## KNO3 (space group Pmmn), P21/m symmetry prior to optimization
DFT-PBE results
computed bandgap: 2.84 eV

## wurtzite BeSe, (0001)-plane biaxial strain: -1.5%
GFN1-xTB (tight binding) results
atomic volume: 16.6 Å³/atom